DFT results

rVV10 run on Al2Se2S (Cm), on the lattice of Ga2Se2S finished: lowest optical phonon at the zone centre (negative if imaginary) = 49.16 cm⁻¹
DFT-PBEsol run on AgNi₇ (Fm-3m, No. 225) finished: largest spin moment on one atom = 0.641 μB, Poisson's ratio (Hill average) = 0.314, longitudinal speed of sound in a polycrystal = 5.825 km/s, transverse speed of sound in a polycrystal = 3.035 km/s, elastic Debye temperature = 452.2 K
HSE12s run on AuMn₃N (P-4m2, No. 115) finished: density of states within about 0.4 eV of the Fermi level = 0.285 states/eV per atom, largest spin moment on one atom = 4.186 μB
DFT-PBEsol run on PtLaP (P6₃/mmc, No. 194), keeping the LaPtAs lattice (remark: doubtful) finished: resistivity from phonons at 300 K (in the basal plane) = 48.98 μΩ cm, resistivity from phonons at 300 K (along c) = 179.6 μΩ cm, electron-phonon coupling constant λ = 0.186, electrons' mean free path at 300 K = 9.113 nm
CHGNet 0.3.0 (machine-learned potential) run on CrTi₄ (I4/m, No. 87), (001) in-plane biaxial strain of +3%, no out-of-plane cell relaxation (remark: without LO-TO splitting) finished: top optical phonon = 184 cm⁻¹
DFT (LDA) run on SnSr₃O₄ (Amm2, No. 38) finished: lowest optical phonon at the zone centre (negative if imaginary) = -196.5 cm⁻¹
DFT-HSE06 run on MnFeIn2 (Fm-3m) finished: calculated band gap = 0.00 eV
DFT-HSE06 run on Zn₂CdSTe₂ (I-4m2, No. 119), +1.5% axial strain in the [001] direction finished: calculated smallest direct gap = 1.635 eV, energy relative to the unstrained cell = 0.751 meV/atom, uniaxial stress, positive in tension = 0.592 GPa
TASK run on Li₂NaAs (R3m, No. 160), keeping the NaLi₂P lattice finished: calculated smallest direct gap = 1.730 eV
DFT-r2SCAN run on PdLaP (I4₁md, No. 109) finished: density of states within about 0.2 eV of the Fermi level = 0.350 states/eV per atom
MACE-MPA-0 (machine-learned potential) run on scheelite-type YAsO₄ finished: lowest optical phonon at the zone centre (negative if imaginary) = 138.1 cm⁻¹
DFT-PBEsol run on VAg₃Se₄ (P-43m, No. 215) finished: bulk modulus = 26 GPa
SevenNet-l3i5 (machine-learned potential) run on GaLa₂Ge (Fm-3m, No. 225) (remark: without LO-TO splitting) finished: top optical phonon = 113 cm⁻¹
DFT-r2SCAN run on In₂AgLi₃Cl₆ (C2, No. 5) finished: mean electron mass = 0.62 electron masses
DFT-PBEsol run on Mg₆SiAl (P4/mmm, No. 123) finished: shear modulus (Hill average) = 26.67 GPa, Young's modulus (Hill average) = 67.84 GPa, elastic constant C11 = 79.44 GPa, elastic constant C12 = 37.56 GPa, elastic constant C13 = 29.59 GPa, elastic constant C33 = 93.26 GPa
N12-SX run on SrGa4O7 (C2/c), +0.8% uniaxial strain along [001] finished: calculated band gap = 4.63 eV
DFT-PBEsol run on L10 MnIr (P4/mmm, No. 123), +0.75% axial strain in the [001] direction finished: calculated band gap = 0.00 eV
GW (G0W0@HSE06) run on Al5AsSb4 (I-4) finished: calculated band gap = 1.90 eV
r²SCAN+SOC run on Cu₂ScBaSi₂ (P-3m1, No. 164) finished: energy of formation = -0.55 eV per atom
r²SCAN+D3(BJ) run on BrF5 (Cmc21) finished: calculated smallest direct gap = 4.306 eV
DFT-r2SCAN run on Cs2TlVSe4 (I-42m), at 1 GPa (remark: without LO-TO splitting) finished: top optical phonon = 385 cm⁻¹
DFT-PBEsol run on SnHgCu₂S₂Se₂ (C2, No. 5) (remark: without LO-TO splitting) finished: top optical phonon = 318 cm⁻¹
DFT-r2SCAN run on CuMoTi (P4/nmm, No. 129) finished: density of states within about 0.2 eV of the Fermi level = 0.491 states/eV per atom, Drude plasma energy (mean over directions) = 4.609 eV, Drude plasma energy (in the basal plane) = 4.976 eV, Drude plasma energy (along c) = 3.768 eV, resistivity times mean free path, ρλ (mean over directions) = 11.58 10⁻¹⁶ Ω m², resistivity times mean free path, ρλ (in the basal plane) = 10.04 10⁻¹⁶ Ω m²
MACE-MPA-0+D3(BJ) (machine-learned potential) run on CeNI (P4/nmm) (remark: without LO-TO splitting) finished: top optical phonon = 481 cm⁻¹